We ran PBE0-D3(BJ)//ωB97X-D3(BJ) on the oxidative addition reaction Pt(CH3)2(CO)2 + SiH2Cl2 → PtH(SiHCl2)(CH3)2(CO)2 in the gas phase (remark: the same calculation in ωB97M-V missed its lab check on activation energies) and found that its activation enthalpy at 298 K relative to the separated reactants on the singlet surface is 68.2 kJ/mol.